According to LAK on r2SCAN geometries, hexagonal SiC (4H, P6₃mc) with 1.3×10²¹ P atoms/cm³ occupying 2.78% of the Si positions (periodic neutral impurity centers of 3m symmetry, pseudo-cubic site with a first shell of 4 C, pristine r2SCAN lattice vectors, non-SOC calculation) (remark: the same calculation in HSE06 missed its lab check; another form is close in energy, and other methods may prefer it) has an electron Drude effective mass of 0.463 m0 and a bare plasma energy of 2.00 eV. According to r2SCAN meta-GGA, SnO2 (P42/mnm) with a substitutional phosphorus concentration of 1.7×10²¹ cm⁻³ (6.25% of the tin positions) (periodically doped with neutral impurities, r2SCAN cell parameters from before doping, excluding SOC) (remark: the same calculation in HSE06 missed its lab check) has an electron Drude effective mass of 0.455 m0 and a bare plasma energy of 2.29 eV. At the r2SCAN meta-GGA level, Sn-doped GaAs (F-43m, 3.4×10²⁰ cm⁻³, 1.56% of Ga sites substituted) (periodically doped with neutral impurities, r2SCAN cell parameters from before doping, excluding SOC) (remark: the same calculation in HSE06 missed its lab check; the sampled k-points may miss some valleys) shows an electron Drude effective mass of 0.182 m0 and a bare plasma energy of 1.61 eV. At the LAK on r2SCAN geometries level, SnO2 (P42/mnm) with As on 4.17% of the Sn sites (1.1×10²¹ cm⁻³) (periodic array of neutral dopants, at the undoped r2SCAN lattice, no spin-orbit coupling) (remark: the same calculation in HSE06 missed its lab check; the mass is rough, as the band is strongly mixed) shows an electron Drude effective mass of 0.437 m0 and a bare plasma energy of 1.90 eV. According to r2SCAN meta-GGA, SnO2 (P42/mnm) with a substitutional hydrogen concentration of 1.1×10²¹ cm⁻³ (2.08% of the oxygen positions) (periodically doped with neutral impurities, r2SCAN cell parameters from before doping, excluding SOC) (remark: the same calculation in HSE06 missed its lab check) has an electron Drude effective mass of 0.555 m0 and a bare plasma energy of 1.69 eV. At the HSE06 on r2SCAN geometries level, 3C-SiC (F-43m) with Sb on 3.7% of the C sites (1.8×10²¹ cm⁻³) (periodic array of neutral dopants, at the undoped r2SCAN lattice, no spin-orbit coupling) (remark: this method missed its lab check) shows an electron Drude effective mass of 0.365 m0 and a bare plasma energy of 2.60 eV. According to TASK on r2SCAN geometries, InGaZnO4:Nb (R3m, 25% substitution on the Zn site, [Nb] = 3.1×10²¹ cm⁻³) (host crystal with unmixed Ga and Zn layers at its undoped r2SCAN lattice constants, regularly spaced neutral dopants, without spin-orbit effects) (remark: the same calculation in HSE06 missed its lab check) has an electron Drude effective mass of 0.654 m0 and a bare plasma energy of 2.54 eV. According to HSE06 on r2SCAN geometries, Sb-substituted 4H-SiC (P63mc, dopant concentration 7.6×10²⁰ cm⁻³, 1.56% of C positions) (dopants: neutral and periodic, site: hexagonal, neighbors: 4 Si, lattice: undoped r2SCAN, site symmetry: 3m, SOC: off) (remark: this method missed its lab check; another form is close in energy, and other methods may prefer it) has an electron Drude effective mass of 0.415 m0 and a bare plasma energy of 1.58 eV. At the TASK on r2SCAN geometries level, zinc-blende SiC (3C, F-43m) with 6.25% Bi substitution on the C sublattice (3.0×10²¹ dopants/cm³) (periodically doped with neutral impurities, r2SCAN cell parameters from before doping, excluding SOC) (remark: the same calculation in HSE06 missed its lab check; the mass is rough, as the band is strongly mixed) shows an electron Drude effective mass of 0.367 m0 and a bare plasma energy of 3.37 eV. According to TASK on r2SCAN geometries, InGaZnO4 (R3m) with H on 6.25% of the O sites (3.1×10²¹ cm⁻³) (crystal with Ga and Zn in separate layers, periodic array of neutral dopants, site beside 1 Ga and 3 Zn, at the undoped r2SCAN lattice, no spin-orbit coupling) (remark: the same calculation in HSE06 missed its lab check) has an electron Drude effective mass of 0.832 m0 and a bare plasma energy of 2.25 eV. At the HSE06 on r2SCAN geometries level, SnO2 (P42/mnm) with a substitutional tantalum concentration of 1.1×10²¹ cm⁻³ (4.17% of the tin positions) (periodically doped with neutral impurities, r2SCAN cell parameters from before doping, excluding SOC) (remark: this method missed its lab check) shows an electron Drude effective mass of 0.392 m0 and a bare plasma energy of 2.01 eV. At the TASK on r2SCAN geometries level, O-site-doped InGaZnO4 (R3m, H/(H + O) = 1.56 at.%, N_H = 7.7×10²⁰ cm⁻³) (crystal with Ga and Zn in separate layers, periodic array of neutral dopants, site beside 1 Ga and 3 Zn, at the undoped r2SCAN lattice, no spin-orbit coupling) (remark: the same calculation in HSE06 missed its lab check) shows an electron Drude effective mass of 0.441 m0 and a bare plasma energy of 1.55 eV. According to HSE06 on r2SCAN geometries, 3C-SiC (F-43m) with P on 6.25% of the C sites (3.0×10²¹ cm⁻³) (periodic array of neutral dopants, at the undoped r2SCAN lattice, no spin-orbit coupling) (remark: this method missed its lab check) has an electron Drude effective mass of 0.387 m0 and a bare plasma energy of 3.28 eV. According to HSE06 on r2SCAN geometries, InGaZnO4:Hf (R3m, 25% substitution on the Zn site, [Hf] = 3.1×10²¹ cm⁻³) (host crystal with unmixed Ga and Zn layers at its undoped r2SCAN lattice constants, regularly spaced neutral dopants, without spin-orbit effects) (remark: this method missed its lab check) has an electron Drude effective mass of 0.728 m0 and a bare plasma energy of 3.41 eV.